Calculated properties

r²SCAN predicts that Mo diffusion along the Σ5(310)[001] STGB in fcc Rh (remark: this method missed its lab check) has an activation energy including any defect formation (along [001]) of 1.60 eV, an activation energy including any defect formation (along [1-30]) of 1.82 eV, an activation energy in the easiest direction minus the bulk's of -2.33 eV and an activation energy in the easiest direction minus the bulk's, plus the segregation energy of -2.53 eV.
B3LYP-D4/C-PCM gives water-solvated Ge(OH)F$_2$-GeH$_3$ (before any attack on the bond shown by the dash) a Ge-Ge distance (bond to the leaving group) of 2.448 Å.
r2SCAN+rVV10 gives In replacing one P atom in isolated phosphorene (remark: not checked against measurements) a formation energy when neutral (from solid In and black P) of 0.85 eV and a formation energy when neutral (with P from the monolayer itself and the rest from the elements) of 0.94 eV.
PBE0-D3(BJ)/SMD//B3LYP-D4 with no outer waters predicts that the aqueous conversion of [WO$_4$]²⁻ to [WO$_3$(C$_9$H$_6$NO)(OH)]²⁻ by uptake of one neutral C$_9$H$_7$NO molecule (ligand, in any protonation state: 8-hydroxyquinolinate) (remark: not checked against measurements, and ωB97M-V/SMD's mean absolute error on binding constants is 9.3 log units) has a log10 of the equilibrium constant at 25 °C of -3.3.